Computed values

nitrogen substituting for oxygen in amorphous InGaZnO4, O site originally coordinated by Ga (1.92 Å) and three Zn (1.94, 1.99 and 2.06 Å) by DD-PBE0 (remark: a learned potential made the glass; not checked against measurements, and a related check on crystals missed; one site in one model) -> reaction energy of filling the O vacancy (negative if favourable) (from ½N2, charge 0 when empty and -1 when filled, Fermi level at the conduction band minimum) -0.85 eV, reaction energy of filling the O vacancy (negative if favourable) (from ½N2, charge +2 when empty and -1 when filled, Fermi level at the conduction band minimum) -2.15 eV
non-crystalline Al2O3 carrying 7.2 OH per nm² of surface, O atom (bonded to C, and to Al of the surface) of intact adsorbed butanal, coverage 0.90 × 10¹⁴ cm⁻² by r2SCAN on r2SCAN+rVV10 geometries (remark: one small patch, and a learned potential made the glass; the surface is metastable, as it has a lower form) -> Bader charge of O (ground state) -1.25 e
OH-terminated α-cristobalite SiO2(101) bearing 4.9 single Si–OH groups per square nanometer, Mo atom (in C5MoO5; bonded to 5 C, and to O of the surface) of the adsorbed product of the step Mo(CO)6 → Mo(CO)5* + CO, coverage 0.61 × 10¹⁴ cm⁻² by r2SCAN+rVV10 (remark: the product may have lower forms) -> shortest bond length Mo-C 1.96 Å, longest bond length Mo-C 2.07 Å, bond length Mo-O (to the surface) 2.33 Å, height above the adsorbate-free surface's top heavy atom 1.8 Å
gas-phase dissociative electron attachment e⁻ + RuCpEt(CO)2 → RuEt(CO)2 + Cp⁻ by r2SCAN-D4//ωB97X-D3(BJ) (remark: not checked against measurements) -> thermochemical threshold energy at 0 K 1.94 eV
bare Ru(0001), reaction HfCp(NMe2)3 → Hf(C5H5)(NMe2)2* + NMe2* (HfCp(NMe2)3 = (cyclopentadienyl)tris(dimethylamido)hafnium) at a full inhibitor layer of bis(dimethylamino)dimethylsilane (bound by SiMe2(NMe2)2 → SiC6H17N2* + ½ H2; 1.9 per nm²), 1.57 nm² cell by optB88-vdW//r2SCAN+rVV10 (remark: not checked against measurements; a product has no bond to the surface, and might desorb; the inhibitors move aside, over an unknown barrier) -> reaction energy (from the separated reactants to the adsorbed products) 0.70 eV
gas-phase ligand exchange WH2Cp2 + AlH3 → WH3Cp + AlH2Cp by ωB97X-D3(BJ) -> transition-state entropy at 298 K and 1 bar (relative to the separated reactants, singlet path, step 1 of 2) -150.7 J/(mol K), zero-point contribution to the transition-state enthalpy (relative to the separated reactants, singlet path, step 1 of 2) 7.8 kJ/mol
substitutional nitrogen impurity (N_O) in amorphous In-Ga-Zn-O of composition In:Ga:Zn = 2:2:1, at an O position whose bonds to In were 2.10, 2.11, 2.16 and 2.65 Å long before the defect was created by HSE06 hybrid DFT (remark: a learned potential made the glass; not checked against measurements, and a related check on crystals missed; a single hole may be bound too weakly; one site in one model) -> effective correlation energy U -0.35 eV
the reaction CHCO* → CHC* + O* on Ir(211) by r2SCAN+rVV10//rev-vdW-DF2 (remark: the same calculation in rev-vdW-DF2 missed its lab check) -> activation barrier from the adsorbed reactant 1.64 eV
β-Si3N4(0001) with 6.0 NH2/nm² and 6.0 NH/nm², band of the C-H stretch of CH3 bonded to N (the higher in wavenumber of 2 such; 2 modes per cell) at the reacting site after the step N-H* + SiMe3(NMe2) → N-SiMe2(NMe2)* + CH4, A_cell = 1.5 nm² by r2SCAN+rVV10 (remark: not checked against measurements; the product may have lower forms) -> infrared intensity (per cell, field normal to the surface) 4.0 km/mol
Cu in Fm-3m, cubic, (111) cleavage with Be replacing Cu atoms at the fracture plane, beryllium sheet concentration 4.52/nm², equivalent to 1 in every 4 primitive planar cells, neutral supercell, split at an interlayer distance of 2.06 Å by r2SCAN meta-GGA (remark: not checked against measurements) -> change in the rigid work of separation per Be atom (from the pure crystal's) 0.15 eV, peak traction (in rigid separation) 23.2 GPa, relative change in the peak traction (from the pure crystal's) 4.1 %
amorphous oxide with a metal composition of In:Ga:Zn = 2:1:1, O atom (bonded to 1 In, 2 Ga and 1 Zn at 1.94 to 2.39 Å), quenched structure 4, no defects by LAK on r2SCAN geometries (remark: such values missed their lab check; a learned potential made the glass) -> quadrupole coupling C_Q of ¹⁷O -1.32 MHz
antipolar Pbca phase of ZrO2, relaxed lattice, no epitaxial constraint by r2SCAN meta-GGA (remark: not checked against measurements) -> energy relative to the polar Pca21 phase -10.0 meV per formula unit